Relaxed structures from a DFT study of these cases:
- an O vacancy with added F near the interface of orthorhombic HfO2(100) on amorphous SiO2
- an O vacancy near the interface of orthorhombic HfO2(100) on amorphous SiO2

They can include metastable forms and reference structures, such as a clean host or a free molecule. Learned potentials proposed many of the starting structures, and made any amorphous part.

A periodic cell (FHf50O174Si37, charge -1), relaxed in r2SCAN:
262
Lattice="11.2608 0 0 0.0512 11.2991 0 0 0 25.829" pbc="T T T"
O 9.656 7.994 0.009
O 11.167 10.216 0.049
O 6.714 1.077 0.131
O 2.881 6.018 0.149
O 4.942 7.643 0.216
O 7.247 8.865 0.228
O 9.28 1.92 0.29
O 0.347 6.781 0.324
O 4.862 4.154 0.391
O 2.447 10.924 0.381
Hf 2.393 1.836 0.937
Hf 9.074 4.138 0.932
Hf 1.097 4.974 0.953
Hf 3.55 9.315 1.111
Hf 11.254 8.581 1.224
Hf 5.874 2.802 1.336
Hf 4.623 5.873 1.288
Hf 6.811 10.689 1.259
Hf 10.419 0.614 1.441
Hf 8.196 7.402 1.386
O 8.755 10.723 1.744
O 4.221 1.609 1.761
O 10.856 3.732 1.835
O 6.564 6.192 1.851
O 1.869 8.418 1.887
O 0.945 1.092 2.433
O 7.664 3.347 2.387
O 1.986 3.393 2.389
O 5.314 10.061 2.398
O 3.187 5.576 2.627
O 8.868 5.605 2.555
O 9.873 7.912 2.557
O 6.465 1.035 2.706
O 4.178 7.881 2.658
O 10.972 10.199 2.696
O 0.73 6.127 2.939
O 7.459 8.668 2.917
O 5.279 4.022 3.003
O 3.024 10.66 2.995
O 9.768 1.665 3.087
Hf 4.604 0.517 3.594
Hf 0.228 2.852 3.609
Hf 7.056 5.115 3.62
Hf 2.454 7.306 3.636
Hf 9.185 9.673 3.745
Hf 3.365 4.022 3.944
Hf 7.919 1.869 4.007
Hf 10.292 6.282 4.007
Hf 5.645 8.572 3.987
Hf 1.269 10.851 3.97
O 3.383 1.908 4.37
O 10.261 4.239 4.509
O 5.822 6.481 4.472
O 1.279 8.761 4.483
O 8.13 11.179 4.504
O 0.5 1.289 4.993
O 7.292 3.6 5.034
O 9.615 8.078 5.03
O 5.072 10.328 5.007
O 2.762 5.799 5.103
O 1.62 3.55 5.189
O 8.42 5.886 5.208
O 10.681 10.35 5.25
O 6.148 1.368 5.284
O 3.97 8.037 5.274
O 7.208 8.985 5.474
O 4.448 4.059 5.66
O 0.205 6.503 5.715
O 2.44 11.026 5.72
O 9.144 2.073 5.756
Hf 2.315 1.795 6.24
Hf 4.596 6.135 6.239
Hf 0.121 8.625 6.239
Hf 6.849 10.944 6.246
Hf 9.022 4.122 6.297
Hf 8.189 7.537 6.536
Hf 10.33 0.657 6.58
Hf 3.642 9.617 6.618
Hf 5.835 2.969 6.709
Hf 1.372 5.11 6.661
O 6.165 5.084 7.002
F 6.128 7.402 6.954
O 4.115 1.682 7.13
O 1.899 8.498 7.128
O 10.857 4.003 7.177
O 8.675 10.824 7.15
O 0.843 1.159 7.559
O 9.926 7.941 7.614
O 5.436 10.179 7.573
O 3.193 5.608 7.707
O 7.764 3.334 7.809
O 8.592 5.778 7.811
O 11.046 10.19 7.791
O 6.536 1.135 7.926
O 1.981 3.374 7.916
O 4.118 8.07 8.002
O 7.604 8.632 8.345
O 0.757 6.209 8.351
O 3.086 10.811 8.366
O 9.786 1.666 8.46
O 5.216 3.557 8.643
Hf 4.742 0.683 8.909
Hf 0.18 2.858 8.922
Hf 6.877 5.066 8.922
Hf 2.47 7.384 8.905
Hf 9.249 9.752 8.852
Hf 1.251 10.798 9.126
Hf 10.135 6.389 9.153
Hf 5.721 8.658 9.189
Hf 7.922 1.889 9.343
Hf 3.391 3.968 9.389
O 5.668 6.52 9.582
O 1.225 8.746 9.662
O 10.25 4.317 9.796
O 3.485 1.898 10.015
O 8.264 11.192 9.974
O 0.661 1.217 10.092
O 5.197 10.421 10.142
O 9.575 8.143 10.206
O 2.723 5.803 10.271
O 7.273 3.675 10.447
O 8.388 5.937 10.389
O 10.696 10.35 10.351
O 6.167 1.424 10.611
O 1.59 3.526 10.621
O 3.899 8.151 10.601
O 11.253 6.531 10.989
O 6.947 8.872 10.959
O 4.628 4.274 11.094
O 2.265 10.782 11.138
O 9.126 2.189 11.159
Hf 4.458 6.366 11.437
Hf 0.122 8.633 11.414
Hf 2.163 1.514 11.523
Hf 9.021 4.255 11.481
Hf 6.701 10.882 11.619
Hf 9.931 0.39 11.67
Hf 1.236 5.266 11.836
Hf 8.211 7.526 11.809
Hf 5.903 3.009 12.103
O 6.377 6.327 12.129
O 1.791 8.166 12.307
Hf 3.333 9.416 12.289
O 10.827 3.978 12.493
O 0.27 1.462 12.612
O 8.428 10.993 12.573
O 3.018 5.779 12.828
O 9.877 8.14 12.867
O 10.975 10.276 12.923
O 3.466 0.997 12.973
O 8.773 5.77 12.972
O 5.153 10.325 13.028
O 6.093 1.225 13.115
O 1.907 3.251 13.246
O 7.475 3.753 13.224
O 4.614 7.675 13.199
Si 0.29 2.863 13.392
O 7.297 8.213 13.547
O 4.559 3.386 13.602
Si 6.106 7.174 13.563
Si 4.789 0.476 13.754
O 0.804 5.815 13.775
Si 10.321 9.239 13.997
Si 7.823 5.106 14.127
O 2.728 9.811 14.178
Si 2.286 6.084 14.316
Si 3.169 3.47 14.37
O 6.483 5.947 14.601
O 0.318 8.685 14.837
O 11.017 2.697 14.862
O 9.19 9.591 15.104
O 2.888 4.842 15.171
O 2.543 7.39 15.208
Si 1.895 8.879 15.176
O 4.766 0.634 15.389
O 2.845 2.307 15.463
O 8.714 4.951 15.467
O 0.403 0.288 15.949
Si 11.052 1.759 16.173
Si 4.096 1.79 16.341
O 9.498 7.34 16.428
O 5.035 3.126 16.508
O 9.499 1.55 16.578
Si 9.199 8.932 16.595
Si 9.406 5.753 16.7
O 1.819 9.495 16.699
O 10.805 5.008 17.047
Si 0.588 10.452 17.124
O 0.571 2.615 17.304
O 7.481 3.076 17.262
O 7.771 9.14 17.393
O 10.431 9.665 17.378
Si 6.021 3.573 17.706
Si 8.669 2.16 17.816
O 3.682 1.366 17.86
Si 11.062 3.793 18.103
O 6.076 5.149 18.111
O 8.62 5.553 18.085
O 0.913 11.292 18.476
O 8.014 0.946 18.644
O 9.702 3.081 18.673
Si 7.064 8.899 18.859
O 5.561 2.747 19.017
Si 7.319 5.793 18.971
O 5.451 9.054 19.147
Si 4.256 1.844 19.318
O 0.676 4.298 19.336
O 7.292 7.365 19.261
O 1.271 6.884 19.659
Si 8.415 0.082 19.944
O 7.789 9.921 19.884
Si 0.333 10.93 19.939
O 0.531 9.347 20.049
O 10.045 11.266 20.028
O 4.731 0.546 20.13
O 3.291 2.661 20.355
O 7.462 5.052 20.394
Si 1.163 5.423 20.355
O 3.075 8.725 20.372
Si 1.544 8.22 20.541
Si 4.683 8.779 20.573
O 2.636 5.101 20.901
O 0.999 0.451 21.111
O 7.952 0.892 21.236
O 5.08 4.357 21.171
O 5.185 7.423 21.307
Si 3.569 3.903 21.401
O 0.182 5.515 21.644
Si 4.692 0.176 21.71
Si 6.577 4.619 21.672
O 5.069 9.905 21.679
O 1.083 7.93 22.07
O 7.216 3.263 22.249
O 3.261 0.428 22.348
Si 7.233 1.668 22.419
Si 1.69 0.665 22.541
O 5.742 1.065 22.556
O 6.493 5.774 22.806
Si 0.456 6.618 22.811
Si 5.453 7.022 22.862
O 3.382 3.671 22.997
O 1.395 2.148 23.118
O 4.072 6.685 23.609
O 1.226 10.885 23.645
O 10.356 6.785 23.654
O 6.151 8.228 23.71
O 8.106 1.404 23.758
O 1.613 6.205 23.839
Si 2.515 2.854 24.107
Si 2.821 6.963 24.641
O 3.312 1.734 24.928
O 2.657 8.491 25.131
Si 10.153 6.45 25.247
Si 5.857 8.687 25.219
Si 1.141 11.06 25.236
Si 7.913 1.924 25.254
O 1.875 3.582 25.462
O 10.644 4.8 25.483
O 7.414 3.426 25.586
O 5.183 10.109 25.611
O 0.578 1.233 25.738
O 8.599 5.904 25.773

A periodic cell (FHf50O174Si37, charge +1), relaxed in r2SCAN:
262
Lattice="11.2608 0 0 0.0512 11.2991 0 0 0 25.829" pbc="T T T"
O 11.132 10.255 0.005
O 6.682 1.104 0.114
O 2.836 6.04 0.172
O 4.904 7.661 0.191
O 9.246 1.931 0.292
O 0.294 6.775 0.321
O 7.206 8.853 0.26
O 4.829 4.165 0.415
O 2.424 10.936 0.361
Hf 2.398 1.86 0.909
Hf 9.046 4.125 0.942
Hf 1.052 4.959 0.897
Hf 3.521 9.305 1.036
Hf 11.22 8.602 1.151
Hf 6.78 10.709 1.211
Hf 5.86 2.811 1.326
Hf 4.592 5.902 1.27
Hf 10.413 0.636 1.404
Hf 8.172 7.4 1.401
O 8.735 10.719 1.725
O 4.208 1.609 1.762
O 10.847 3.7 1.821
O 6.521 6.21 1.885
O 1.823 8.441 1.863
O 0.941 1.113 2.431
O 7.654 3.335 2.393
O 2.014 3.42 2.398
O 5.304 10.07 2.367
O 9.88 7.92 2.539
O 8.825 5.608 2.595
O 4.132 7.903 2.605
O 10.987 10.216 2.64
O 6.444 1.024 2.688
O 3.232 5.592 2.681
O 0.702 6.118 2.937
O 5.288 3.984 3.035
O 7.468 8.633 2.998
O 3.002 10.682 3.009
O 9.759 1.626 3.098
Hf 4.575 0.524 3.573
Hf 0.284 2.847 3.57
Hf 6.996 5.12 3.643
Hf 2.382 7.331 3.558
Hf 9.231 9.694 3.664
Hf 5.603 8.588 3.923
Hf 7.895 1.794 3.955
Hf 3.415 4.061 3.993
Hf 10.259 6.292 3.996
Hf 1.248 10.854 3.954
O 3.468 1.968 4.439
O 10.286 4.226 4.47
O 5.768 6.529 4.504
O 1.211 8.761 4.472
O 8.021 11.042 4.486
O 0.498 1.308 5.007
O 7.277 3.543 5.01
O 9.518 8.105 5.024
O 5.031 10.339 4.997
O 2.693 5.832 5.108
O 1.678 3.555 5.186
O 3.852 8.105 5.179
O 10.66 10.355 5.228
O 6.136 1.316 5.287
O 8.376 5.817 5.263
O 9.079 1.944 5.725
O 4.651 4.284 5.705
O 0.156 6.52 5.717
O 6.869 8.815 5.674
O 2.429 11.056 5.708
Hf 9.092 3.954 6.165
Hf 4.391 6.381 6.186
Hf 0.088 8.617 6.248
Hf 2.287 1.814 6.259
Hf 6.824 10.89 6.257
Hf 8.136 7.528 6.497
Hf 10.35 0.625 6.589
Hf 5.833 2.893 6.626
Hf 3.635 9.686 6.593
Hf 1.311 5.11 6.653
O 10.972 3.776 7.057
F 6.245 6.183 7.072
O 1.916 8.528 7.117
O 8.647 10.795 7.13
O 4.112 1.733 7.157
O 0.852 1.121 7.589
O 9.448 5.367 7.647
O 9.872 7.974 7.608
O 5.386 10.257 7.627
O 7.579 3.569 7.701
O 3.122 5.652 7.674
O 4.279 7.954 7.783
O 11.003 10.194 7.792
O 6.524 1.208 7.929
O 1.999 3.377 7.93
O 8.288 6.125 8.088
O 7.471 8.614 8.268
O 9.732 1.753 8.406
O 5.182 3.908 8.409
O 0.766 6.226 8.36
O 3.073 10.783 8.371
Hf 9.191 9.707 8.844
Hf 4.738 0.675 8.932
Hf 0.18 2.874 8.93
Hf 2.498 7.418 8.856
Hf 6.744 5.058 9.117
Hf 1.222 10.8 9.13
Hf 7.927 1.894 9.342
Hf 10.197 6.419 9.275
Hf 5.683 8.72 9.256
Hf 3.363 4.033 9.363
O 5.674 6.627 9.637
O 1.185 8.727 9.63
O 10.341 4.324 9.893
O 8.208 11.212 9.911
O 3.529 1.965 9.99
O 0.637 1.24 10.094
O 9.536 8.164 10.234
O 5.128 10.458 10.229
O 2.719 5.834 10.253
O 10.664 10.362 10.336
O 7.301 3.651 10.457
O 8.423 5.896 10.509
O 3.861 8.195 10.479
O 6.155 1.452 10.597
O 1.641 3.537 10.643
O 6.955 8.908 10.941
O 4.748 4.357 10.974
O 11.288 6.574 11.042
O 2.228 10.811 11.101
O 9.131 2.178 11.159
Hf 4.433 6.432 11.424
Hf 0.148 8.669 11.437
Hf 2.179 1.546 11.507
Hf 9.045 4.243 11.565
Hf 6.717 10.914 11.638
Hf 9.982 0.404 11.688
Hf 1.243 5.261 11.866
Hf 8.215 7.535 11.854
Hf 5.901 3.026 12.118
O 6.356 6.354 12.134
O 1.847 8.219 12.273
Hf 3.352 9.51 12.292
O 10.844 3.982 12.55
O 8.455 11.003 12.546
O 0.312 1.471 12.615
O 3.04 5.776 12.817
O 3.495 0.953 12.921
O 9.895 8.155 12.873
O 10.995 10.283 12.935
O 8.766 5.79 13.038
O 6.109 1.248 13.113
O 4.602 7.741 13.133
O 5.207 10.331 13.061
O 7.456 3.783 13.228
O 1.915 3.264 13.262
Si 0.31 2.852 13.434
O 4.527 3.4 13.539
O 7.277 8.244 13.548
Si 6.079 7.21 13.558
Si 4.813 0.483 13.765
O 0.838 5.845 13.78
Si 10.345 9.239 14.02
Si 7.785 5.134 14.169
O 2.736 9.856 14.161
Si 2.323 6.104 14.318
Si 3.173 3.485 14.384
O 6.431 5.98 14.6
O 0.361 8.672 14.815
O 11.01 2.658 14.883
O 9.214 9.582 15.121
O 2.922 4.863 15.173
O 2.613 7.424 15.171
Si 1.93 8.898 15.168
O 4.776 0.656 15.386
O 2.856 2.308 15.45
O 8.645 4.949 15.513
O 0.401 0.258 15.959
Si 11.037 1.72 16.201
Si 4.102 1.804 16.351
O 9.502 7.321 16.416
O 5.027 3.149 16.497
O 9.482 1.511 16.587
Si 9.212 8.912 16.617
Si 9.396 5.741 16.725
O 1.855 9.491 16.689
O 10.789 4.966 17.023
Si 0.611 10.424 17.137
O 7.47 3.068 17.24
O 0.558 2.581 17.322
O 7.788 9.126 17.411
O 10.466 9.62 17.386
Si 6.022 3.586 17.701
Si 8.642 2.142 17.813
O 3.681 1.369 17.856
Si 11.039 3.769 18.105
O 6.098 5.159 18.107
O 8.646 5.564 18.128
O 0.95 11.251 18.486
O 7.959 0.943 18.638
O 9.677 3.061 18.668
Si 7.06 8.895 18.874
O 5.551 2.762 19.007
Si 7.327 5.796 18.993
O 5.442 9.046 19.144
Si 4.255 1.85 19.317
O 0.648 4.291 19.332
O 7.287 7.364 19.288
O 1.214 6.886 19.663
Si 8.398 0.086 19.931
O 7.774 9.924 19.897
Si 0.317 10.931 19.938
O 10.033 11.287 19.957
O 4.739 0.555 20.127
O 0.493 9.354 20.118
O 3.28 2.664 20.345
Si 1.126 5.419 20.348
O 3.046 8.708 20.349
O 7.46 5.045 20.411
Si 1.516 8.212 20.552
Si 4.654 8.766 20.557
O 2.603 5.107 20.894
O 0.965 0.488 21.098
O 5.059 4.382 21.139
O 7.97 0.902 21.233
O 5.151 7.411 21.302
Si 3.554 3.917 21.375
O 0.152 5.493 21.647
Si 4.681 0.166 21.7
Si 6.551 4.614 21.669
O 5.021 9.889 21.673
O 1.095 7.895 22.091
O 3.249 0.452 22.332
O 7.162 3.251 22.259
Si 7.221 1.657 22.406
Si 1.679 0.687 22.512
O 5.747 1.019 22.563
O 6.454 5.758 22.817
Si 0.429 6.592 22.808
Si 5.424 7.011 22.85
O 3.389 3.686 22.981
O 1.39 2.163 23.115
O 4.041 6.694 23.617
O 10.324 6.772 23.65
O 1.217 10.907 23.622
O 6.146 8.211 23.7
O 8.101 1.412 23.752
O 1.568 6.169 23.865
Si 2.52 2.869 24.077
Si 2.78 6.951 24.627
O 3.318 1.761 24.924
O 2.603 8.484 25.123
Si 7.888 1.944 25.231
Si 10.105 6.446 25.234
Si 5.846 8.685 25.194
Si 1.123 11.09 25.204
O 1.867 3.594 25.44
O 10.599 4.788 25.475
O 7.392 3.443 25.59
O 5.174 10.114 25.574
O 0.571 1.26 25.735
O 8.568 5.901 25.81
O 9.606 7.998 25.819

A periodic cell (FHf50O174Si37, charge +2, net moment 1 μB), relaxed in r2SCAN:
262
Lattice="11.2608 0 0 0.0512 11.2991 0 0 0 25.829" pbc="T T T"
O 11.129 10.258 0.005
O 6.676 1.107 0.119
O 2.829 6.041 0.178
O 4.899 7.663 0.192
O 9.24 1.934 0.305
O 0.283 6.773 0.326
O 7.2 8.852 0.267
O 4.82 4.159 0.426
O 2.421 10.935 0.363
Hf 2.4 1.859 0.902
Hf 9.043 4.126 0.942
Hf 1.045 4.954 0.879
Hf 3.514 9.297 1.021
Hf 11.214 8.604 1.146
Hf 6.774 10.71 1.209
Hf 5.861 2.809 1.33
Hf 4.589 5.904 1.263
Hf 10.413 0.635 1.401
Hf 8.167 7.401 1.403
O 8.729 10.717 1.733
O 4.205 1.608 1.772
O 10.843 3.706 1.826
O 6.515 6.209 1.892
O 1.816 8.446 1.867
O 0.937 1.115 2.435
O 7.653 3.339 2.402
O 2.014 3.423 2.402
O 5.307 10.078 2.381
O 9.876 7.924 2.542
O 8.82 5.611 2.605
O 4.13 7.913 2.609
O 10.986 10.216 2.644
O 6.446 1.028 2.694
O 3.243 5.599 2.689
O 0.704 6.123 2.945
O 5.289 3.976 3.049
O 7.464 8.627 3.014
O 3.001 10.688 3.026
O 9.758 1.624 3.106
Hf 4.574 0.527 3.572
Hf 0.28 2.848 3.565
Hf 6.991 5.119 3.643
Hf 2.377 7.335 3.551
Hf 9.223 9.699 3.659
Hf 5.597 8.593 3.926
Hf 7.896 1.799 3.956
Hf 3.412 4.06 3.986
Hf 10.259 6.295 3.99
Hf 1.245 10.856 3.953
O 3.467 1.965 4.457
O 10.288 4.229 4.48
O 5.769 6.534 4.516
O 1.209 8.762 4.482
O 8.016 11.044 4.502
O 0.498 1.31 5.015
O 7.277 3.546 5.021
O 9.514 8.109 5.029
O 5.026 10.345 5.021
O 2.689 5.833 5.108
O 1.676 3.555 5.192
O 3.847 8.109 5.191
O 10.652 10.359 5.235
O 6.131 1.32 5.294
O 8.375 5.819 5.278
O 9.078 1.952 5.737
O 4.645 4.285 5.711
O 0.149 6.523 5.726
O 6.859 8.82 5.695
O 2.42 11.054 5.724
Hf 9.093 3.964 6.167
Hf 4.39 6.378 6.178
Hf 0.08 8.619 6.242
Hf 2.288 1.813 6.255
Hf 6.817 10.895 6.256
Hf 8.133 7.526 6.49
Hf 10.349 0.63 6.581
Hf 5.831 2.898 6.621
Hf 1.309 5.111 6.637
Hf 3.634 9.688 6.598
O 10.969 3.783 7.069
F 6.236 6.184 7.09
O 1.903 8.544 7.136
O 8.64 10.807 7.142
O 4.108 1.736 7.186
O 0.847 1.128 7.599
O 9.865 7.977 7.618
O 7.575 3.568 7.71
O 9.443 5.355 7.685
O 3.116 5.655 7.669
O 5.392 10.259 7.676
O 4.269 7.96 7.801
O 10.996 10.194 7.801
O 6.513 1.211 7.935
O 1.996 3.381 7.937
O 8.285 6.133 8.093
O 7.466 8.613 8.288
O 9.731 1.765 8.419
O 5.183 3.925 8.408
O 0.765 6.243 8.357
O 3.073 10.793 8.375
Hf 2.481 7.412 8.84
Hf 9.177 9.715 8.832
Hf 4.729 0.675 8.94
Hf 0.179 2.887 8.929
Hf 6.738 5.069 9.112
Hf 1.218 10.826 9.114
Hf 7.92 1.904 9.323
Hf 3.367 4.04 9.347
Hf 10.21 6.435 9.283
Hf 5.681 8.726 9.258
O 5.675 6.652 9.644
O 1.212 8.746 9.683
O 10.404 4.364 9.943
O 8.185 11.209 9.917
O 3.542 1.974 10.004
O 0.626 1.256 10.11
O 2.726 5.831 10.242
O 9.55 8.181 10.249
O 5.027 10.448 10.338
O 10.654 10.383 10.339
O 7.308 3.657 10.447
O 8.445 5.9 10.508
O 3.835 8.198 10.498
O 6.158 1.446 10.591
O 1.658 3.526 10.646
O 6.946 8.929 10.946
O 4.764 4.366 10.968
O 0.103 6.644 11.048
O 2.228 10.849 11.048
O 9.128 2.185 11.155
Hf 4.44 6.421 11.428
Hf 0.105 8.732 11.43
Hf 2.179 1.567 11.505
Hf 9.042 4.247 11.573
Hf 6.763 10.933 11.641
Hf 9.996 0.438 11.695
Hf 1.218 5.229 11.839
Hf 8.2 7.531 11.85
Hf 5.911 3.029 12.097
O 6.367 6.341 12.13
Hf 3.535 9.636 12.086
O 1.922 8.379 12.34
O 0.314 1.46 12.636
O 10.838 3.963 12.56
O 8.479 11.023 12.566
O 3.011 5.785 12.779
O 3.513 0.837 12.885
O 9.874 8.163 12.855
O 10.991 10.272 12.941
O 8.77 5.788 13.039
O 6.129 1.251 13.104
O 4.617 7.737 13.111
O 5.261 10.313 13.113
O 7.455 3.783 13.22
O 1.913 3.234 13.263
Si 0.303 2.842 13.457
O 4.502 3.344 13.501
O 7.283 8.232 13.547
Si 6.083 7.2 13.558
Si 4.85 0.486 13.77
O 0.83 5.831 13.759
O 2.594 9.763 13.943
Si 10.31 9.232 14.022
Si 7.788 5.129 14.173
Si 2.317 6.076 14.293
Si 3.173 3.456 14.38
O 6.428 5.968 14.595
O 0.316 8.603 14.791
O 10.997 2.661 14.902
O 2.937 4.848 15.143
O 2.615 7.402 15.134
Si 1.882 8.839 15.094
O 9.203 9.583 15.135
O 4.775 0.653 15.384
O 2.853 2.284 15.445
O 8.648 4.94 15.512
O 0.39 0.265 15.951
Si 11.014 1.717 16.22
Si 4.102 1.802 16.36
O 9.502 7.31 16.407
O 5.016 3.155 16.488
O 9.462 1.499 16.602
Si 9.233 8.9 16.632
O 1.903 9.533 16.56
Si 9.396 5.732 16.73
O 10.786 4.953 17.026
Si 0.651 10.419 17.105
O 7.456 3.071 17.229
O 0.542 2.565 17.344
O 7.827 9.131 17.443
O 10.53 9.58 17.357
Si 6.013 3.597 17.698
Si 8.618 2.144 17.823
O 3.68 1.361 17.856
Si 11.025 3.762 18.121
O 6.095 5.168 18.106
O 8.64 5.563 18.128
O 1.031 11.19 18.471
O 7.923 0.959 18.658
O 9.656 3.064 18.674
Si 7.081 8.898 18.902
O 5.539 2.767 18.997
Si 7.325 5.798 19.001
O 5.46 9.046 19.155
Si 4.253 1.847 19.319
O 0.639 4.283 19.342
O 7.303 7.365 19.308
O 1.205 6.879 19.664
O 10.01 0.007 19.843
Si 8.424 0.095 19.927
O 7.794 9.934 19.922
Si 0.339 10.916 19.912
O 4.745 0.551 20.12
O 0.475 9.34 20.134
O 3.273 2.658 20.343
O 3.042 8.701 20.33
O 7.456 5.037 20.411
Si 1.123 5.413 20.354
Si 1.513 8.204 20.553
Si 4.649 8.758 20.555
O 2.603 5.104 20.892
O 0.968 0.472 21.086
O 5.06 4.363 21.141
O 8.06 0.903 21.255
O 5.14 7.402 21.303
Si 3.551 3.911 21.372
Si 4.688 0.16 21.694
Si 6.552 4.601 21.672
O 0.15 5.486 21.654
O 5.003 9.879 21.675
O 1.11 7.883 22.097
O 3.26 0.47 22.328
O 7.173 3.241 22.256
Si 7.253 1.646 22.401
Si 1.684 0.682 22.5
O 5.784 0.992 22.539
O 6.447 5.748 22.819
Si 0.427 6.587 22.811
Si 5.42 7.002 22.849
O 3.384 3.684 22.979
O 1.386 2.155 23.109
O 4.037 6.689 23.622
O 1.227 10.904 23.618
O 10.321 6.776 23.651
O 6.143 8.204 23.701
O 8.11 1.409 23.764
O 1.558 6.16 23.878
Si 2.514 2.863 24.069
Si 2.774 6.945 24.626
O 3.315 1.76 24.924
O 2.595 8.479 25.126
Si 7.885 1.946 25.236
Si 10.097 6.447 25.232
Si 5.844 8.684 25.191
Si 1.122 11.091 25.198
O 1.861 3.59 25.434
O 10.589 4.786 25.471
O 7.387 3.444 25.599
O 5.171 10.113 25.577
O 0.57 1.26 25.735
O 8.562 5.903 25.817
O 9.599 8.001 25.821
